Calculated properties

Q: What does r2SCAN-D4/SMD//B3LYP-D4 with 12 explicit outer waters give for the reaction [TaF4(OH)(H2O)] + HF ⇌ [TaF5(H2O)2] in aqueous solution (remark: not checked against measurements, and ωB97M-V/SMD's mean absolute error on binding constants is 1.8 log units)?
A: The log K value for the reaction at 25 °C is -1.1.

Task: estimate the r2SCAN-D4/SMD//B3LYP-D4 with no outer waters result for the substitution step from [RuOF4(H2O)] + HF to [RuOF4(HF)] + H2O in water (remark: not checked against measurements, and ωB97M-V/SMD's mean absolute error on binding constants is 8.1 log units).
Answer: log K value for the reaction at 25 °C -8.9

Q: What does DLPNO-CCSD(T)/CBS//B3LYP-D4 plus ωB97M-V/SMD solvation with no outer waters give for the complexation of aqueous Hf(OH)4(H2O)2 by C3H7NO2 to form Hf(C3H6NO2)(OH)3(H2O) plus 2 H2O (ligand, in any protonation state: L-alaninate) (remark: not checked against measurements, and ωB97M-V/SMD's mean absolute error on binding constants is 8.1 log units)?
A: The log K value for the reaction at 25 °C is 7.5.

Q: What does LC-ωPBE-D3(BJ)/SMD//B3LYP-D4 with no outer waters give for the substitution step from [TaO(OH)3(H2O)2] + C3H7NO2 to [Ta(C3H7NO2)(OH)5] + H2O in water (ligand, in any protonation state: β-alaninate) (remark: not checked against measurements, and ωB97M-V/SMD's mean absolute error on binding constants is 8.1 log units)?
A: The log K value for the reaction at 25 °C is 5.1.

Task: estimate the LC-ωPBE-D3(BJ)/SMD//B3LYP-D4 with no outer waters result for the substitution step from [Si(OH)4] + C3H4O4 to [Si(C3H3O4)(OH)3] + H2O in water (ligand, in any protonation state: malonate) (remark: not checked against measurements, and ωB97M-V/SMD's mean absolute error on binding constants is 8.1 log units).
Answer: log K value for the reaction at 25 °C -4.3

Task: estimate the PBE0-D3(BJ)/SMD//B3LYP-D4 with 12 explicit outer waters result for the ligand exchange [WO(O2)2(OH)2]²⁻ + H2O2 → [WO(O2)3]²⁻ + 2 H2O in water (ligand, in any protonation state: peroxide) (remark: not checked against measurements, and ωB97M-V/SMD's mean absolute error on binding constants is 1.8 log units).
Answer: log K value for the reaction at 25 °C 5.7

Q: What does ωB97M-V/C-PCM//B3LYP-D4 with no outer waters give for the substitution step from [MoO2(H3SiO4)(OH)(H2O)2] + H4SiO4 to [MoO2(H3SiO4)2(H2O)2] + H2O in water (ligand, in any protonation state: silicate) (remark: not checked against measurements, and ωB97M-V/SMD's mean absolute error on binding constants is 8.1 log units)?
A: The log K value for the reaction at 25 °C is 1.2.

Task: estimate the r2SCAN-D4/SMD//B3LYP-D4 with no outer waters result for the complexation equilibrium VOF(OH)(H2O)3⁺ + HF = VOF2(H2O)3⁺ + H2O in aqueous medium (remark: not checked against measurements, and ωB97M-V/SMD's mean absolute error on binding constants is 8.1 log units).
Answer: log K value for the reaction at 25 °C 1.3

Task: estimate the PBE0-D3(BJ)/SMD//B3LYP-D4 with 12 explicit outer waters result for the aqueous ligand exchange reaction [Hf(O2)(OH)4(H2O)]²⁻ + H2O2 → [Hf(HO2)(O2)(OH)3(H2O)]²⁻ + H2O (ligand, in any protonation state: peroxide) (remark: not checked against measurements, and ωB97M-V/SMD's mean absolute error on binding constants is 1.8 log units).
Answer: log K value for the reaction at 25 °C 2.6

Q: What does DLPNO-CCSD(T)/CBS//B3LYP-D4 plus ωB97M-V/SMD solvation with no outer waters give for the aqueous ligand exchange reaction [Ge(OH)6]²⁻ + HF → [GeF(OH)5]²⁻ + H2O (remark: not checked against measurements, and ωB97M-V/SMD's mean absolute error on binding constants is 8.1 log units)?
A: The log K value for the reaction at 25 °C is 11.1.

Task: estimate the r2SCAN-D4/SMD//B3LYP-D4 with no outer waters and a literature proton hydration energy result for the conversion of aqueous [TiOCl2(OH)2]²⁻ to [TiOCl3(OH)]²⁻ and H2O by H⁺ and Cl⁻ ions (remark: not checked against measurements, and ωB97M-V/SMD's mean absolute error on binding constants is 8.1 log units).
Answer: log K value for the reaction at 25 °C 10.6

Task: estimate the ωB97M-V/SMD//B3LYP-D4 with 12 explicit outer waters result for the ligand exchange reaction [Zr(OH)2(H2O)6]²⁺ + HF → [ZrF(OH)(H2O)6]²⁺ + H2O in water (remark: not checked against measurements, and ωB97M-V/SMD's mean absolute error on binding constants is 1.8 log units).
Answer: log K value for the reaction at 25 °C 7.0 and standard reaction Gibbs energy at 25 °C -39.7 kJ/mol

Task: estimate the PBE0-D3(BJ)/SMD//B3LYP-D4 with 12 explicit outer waters result for the complexation of aqueous Hf(OH)4(H2O)2 by C6H6O2 to form Hf(C6H4O2)(OH)2(H2O)2 plus 2 H2O (ligand, in any protonation state: catecholate) (remark: not checked against measurements, and ωB97M-V/SMD's mean absolute error on binding constants is 1.8 log units).
Answer: log K value for the reaction at 25 °C 7.7

Task: estimate the ωB97M-V/SMD//B3LYP-D4 with no outer waters result for the binding of C2H5NO2 to [TiO(OH)4]²⁻ in water to give [TiO(C2H4NO2)(OH)3(H2O)]²⁻ (ligand, in any protonation state: glycinate) (remark: not checked against measurements, and ωB97M-V/SMD's mean absolute error on binding constants is 8.1 log units).
Answer: log K value for the reaction at 25 °C 2.9 and standard reaction Gibbs energy at 25 °C -16.4 kJ/mol

Q: What does ωB97M-V/SMD//B3LYP-D4 with 12 explicit outer waters plus a DLPNO-CCSD(T) correction found without them give for the aqueous equilibrium [Ge(OH)5]⁻ + H2O2 ⇌ [Ge(HO2)(OH)4]⁻ + H2O (ligand, in any protonation state: peroxide) (remark: not checked against measurements, and ωB97M-V/SMD's mean absolute error on binding constants is 1.8 log units)?
A: The log K value for the reaction at 25 °C is 2.1.

Task: estimate the r2SCAN-D4/SMD//B3LYP-D4 with no outer waters result for the aqueous equilibrium [MoO2(OH)2(H2O)] + C9H7NO ⇌ [MoO2(C9H6NO)(OH)(H2O)] + H2O (ligand, in any protonation state: 8-hydroxyquinolinate) (remark: not checked against measurements, and ωB97M-V/SMD's mean absolute error on binding constants is 8.1 log units).
Answer: log K value for the reaction at 25 °C 6.3

Q: What does PBE0-D3(BJ)/SMD//B3LYP-D4 with 12 explicit outer waters give for the aqueous equilibrium [Hf(OH)2(H2O)6]²⁺ + HSO4⁻ + H⁺ ⇌ [Hf(SO4)(H2O)7]²⁺ + H2O (ligand, in any protonation state: sulfate) (remark: not checked against measurements, and ωB97M-V/SMD's mean absolute error on binding constants is 1.8 log units)?
A: The log K value for the reaction at 25 °C is 8.1.

Task: estimate the ωB97M-V/C-PCM//B3LYP-D4 with no outer waters result for the reaction of [TeOF(OH)4]⁻ with HF in water to give [TeOF2(OH)3]⁻ and H2O (remark: not checked against measurements, and ωB97M-V/SMD's mean absolute error on binding constants is 8.1 log units).
Answer: log K value for the reaction at 25 °C 5.1

Task: estimate the ωB97M-V/C-PCM//B3LYP-D4 with no outer waters result for the reaction of [SiO(OH)3]⁻ with C6H8O7 in water to give [Si(C6H6O7)(OH)3]⁻ and H2O (ligand, in any protonation state: citrate) (remark: not checked against measurements, and ωB97M-V/SMD's mean absolute error on binding constants is 8.1 log units).
Answer: log K value for the reaction at 25 °C 13.5

Task: estimate the r2SCAN-D4/SMD//B3LYP-D4 with 12 explicit outer waters result for the aqueous equilibrium [Hf(OH)4(H2O)2] + NO3⁻ + H⁺ ⇌ [Hf(NO3)(OH)3(H2O)3] (ligand, in any protonation state: nitrate) (remark: not checked against measurements, and ωB97M-V/SMD's mean absolute error on binding constants is 1.8 log units).
Answer: log K value for the reaction at 25 °C 3.3

Q: What does r2SCAN-D4/SMD//B3LYP-D4 with 12 explicit outer waters give for the aqueous ligand exchange reaction [SiO2(OH)2]²⁻ + C6H6O2 → [SiO(C6H4O2)(OH)2]²⁻ + H2O (ligand, in any protonation state: catecholate) (remark: not checked against measurements, and ωB97M-V/SMD's mean absolute error on binding constants is 1.8 log units)?
A: The log K value for the reaction at 25 °C is 0.4.

Q: What does r2SCAN-D4/SMD//B3LYP-D4 with 12 explicit outer waters give for the substitution step from [MoO2(C2H3O2)(OH)(H2O)2] + C2H4O2 to [MoO2(C2H3O2)(C2H4O2)(OH)(H2O)] + H2O in water (ligand, in any protonation state: acetate) (remark: not checked against measurements, and ωB97M-V/SMD's mean absolute error on binding constants is 1.8 log units)?
A: The log K value for the reaction at 25 °C is -4.4.

Task: estimate the ωB97M-V/SMD//B3LYP-D4 with no outer waters result for the substitution step from [Ru(OH)4(H2O)2] + NH3 to [Ru(NH3)(OH)4(H2O)] + H2O in water (remark: not checked against measurements, and ωB97M-V/SMD's mean absolute error on binding constants is 8.1 log units).
Answer: log K value for the reaction at 25 °C 8.1 and standard reaction Gibbs energy at 25 °C -46.1 kJ/mol

Task: estimate the ωB97M-V/SMD//B3LYP-D4 with 12 explicit outer waters result for the aqueous-phase complexation reaction Hf(OH)4(H2O)2 + NCS⁻ + H⁺ ⇌ Hf(NCS)(OH)3(H2O)2 + H2O (ligand, in any protonation state: thiocyanate) (remark: not checked against measurements, and ωB97M-V/SMD's mean absolute error on binding constants is 1.8 log units).
Answer: log K value for the reaction at 25 °C 6.3 and standard reaction Gibbs energy at 25 °C -36.2 kJ/mol

Q: What does DLPNO-CCSD(T)/CBS//B3LYP-D4 plus ωB97M-V/SMD solvation with no outer waters give for the reaction of [TaF4(OH)2]⁻ with HF in water to give [TaF5(OH)]⁻ and H2O (remark: not checked against measurements, and ωB97M-V/SMD's mean absolute error on binding constants is 8.1 log units)?
A: The log K value for the reaction at 25 °C is 7.7.

Q: What does r2SCAN-D4/SMD//B3LYP-D4 with 12 explicit outer waters give for the aqueous equilibrium [MoO(OH)3(H2O)] + Cl⁻ + H⁺ ⇌ [MoOCl(OH)2(H2O)2] (remark: not checked against measurements, and ωB97M-V/SMD's mean absolute error on binding constants is 1.8 log units)?
A: The log K value for the reaction at 25 °C is -0.6.

Task: estimate the ωB97M-V/SMD//B3LYP-D4 with 12 explicit outer waters result for the binding of HF to [WO4]²⁻ in water to give [WO3F(OH)]²⁻ (remark: not checked against measurements, and ωB97M-V/SMD's mean absolute error on binding constants is 1.8 log units).
Answer: log K value for the reaction at 25 °C 1.3 and standard reaction Gibbs energy at 25 °C -7.2 kJ/mol

Q: What does DLPNO-CCSD(T)/CBS//B3LYP-D4 plus ωB97M-V/SMD solvation with no outer waters give for the substitution step from [Si(OH)4] + C7H6O3 to [Si(C7H5O3)(OH)3] + H2O in water (ligand, in any protonation state: salicylate) (remark: not checked against measurements, and ωB97M-V/SMD's mean absolute error on binding constants is 8.1 log units)?
A: The log K value for the reaction at 25 °C is -3.0.

Task: estimate the ωB97M-V/SMD//B3LYP-D4 with 12 explicit outer waters result for the binding of C4H6O6 to [WO4]²⁻ in water to give [WO2(C4H3O6)(OH)(H2O)]²⁻ (ligand, in any protonation state: L-tartrate) (remark: not checked against measurements, and ωB97M-V/SMD's mean absolute error on binding constants is 1.8 log units).
Answer: log K value for the reaction at 25 °C 9.0 and standard reaction Gibbs energy at 25 °C -51.2 kJ/mol

Q: What does PBE0-D3(BJ)/SMD//B3LYP-D4 with 12 explicit outer waters give for the aqueous equilibrium [SiF4(OH)2]²⁻ + HF ⇌ [SiF5(OH)]²⁻ + H2O (remark: not checked against measurements, and ωB97M-V/SMD's mean absolute error on binding constants is 1.8 log units)?
A: The log K value for the reaction at 25 °C is 7.3.

Q: What does PBE0-D3(BJ)/SMD//B3LYP-D4 with no outer waters give for the reaction [MoO2(OH)2(H2O)] + H4SiO4 ⇌ [MoO2(H3SiO4)(OH)(H2O)2] in aqueous solution (ligand, in any protonation state: silicate) (remark: not checked against measurements, and ωB97M-V/SMD's mean absolute error on binding constants is 8.1 log units)?
A: The log K value for the reaction at 25 °C is -1.1.

Q: What does ωB97M-V/SMD//B3LYP-D4 with no outer waters give for the substitution step from [WOF2(OH)(H2O)2] + HF to [WOF3(H2O)2] + H2O in water (remark: not checked against measurements, and ωB97M-V/SMD's mean absolute error on binding constants is 8.1 log units)?
A: The log K value for the reaction at 25 °C is 6.7 and the standard reaction Gibbs energy at 25 °C is -38.3 kJ/mol.